* Sn at the Σ3 symmetric tilt boundary with (112) boundary plane and [1-10] tilt axis in fcc Rh, substitutional at the most compressed Rh site, one solute per 0.71 nm²: r2SCAN (remark: this method missed its lab check) segregation energy from a substitutional site in bulk Rh (negative if bound) 0.15 eV
* Cu at the coincidence interface of Rh(111) with Ti-terminated TiN(111), substituting on the most compressed Rh site, one solute atom per 1.00 nm², matched at 16:13 surface cells, rotated by 13.9°, TiN strained by -0.4% and -0.4%: r2SCAN (remark: not checked against measurements; an idealized interface, with no sites tried inside the TiN) segregation energy from a substitutional site in bulk Rh (negative if bound) -0.19 eV